DFT results

1. (100)-oriented aluminum with 12.6 × 10¹⁴ chlorine atoms/cm² added to its bare surface, recoil ejection of AlCl from the surface, kick along the outward normal to the group fragment of 1 Al and 1 Cl as a whole with ligands that it shared with its neighbours, which has 4 Al-Al and 1 Cl-Al bonds to the surface and whose Al lies 3.74 Å below the highest atom, 1.27 nm² cell at 0 K, one trajectory after a recoil of 5.922 eV: r²SCAN molecular dynamics magnetic moment within the fragment of 1 Al and 1 Cl's atomic spheres (at 13.66 fs) 0.00 μB, magnetic moment within the fragment of 1 Al and 1 Cl's atomic spheres (at 27.33 fs) 0.00 μB, magnetic moment within the fragment of 1 Al and 1 Cl's atomic spheres (at 40.22 fs) 0.00 μB, magnetic moment within the fragment of 1 Al and 1 Cl's atomic spheres (at 59.1 fs) 0.00 μB, magnetic moment within the fragment of 1 Al and 1 Cl's atomic spheres (at 74.43 fs) 0.00 μB, magnetic moment within the fragment of 1 Al and 1 Cl's atomic spheres (at 94.52 fs) 0.00 μB